compound; symmetry; method; remark; mixing energy relative to KAgSe and KLiSe in the P4/nmm structure [meV per atom]
K4LiAg3Se4; I-42m; vdW-DF; -; 0.905
K2LiAgSe2; P-4m2; SCAN0; doubtful: it includes the strain energy of another functional's geometry; -1.875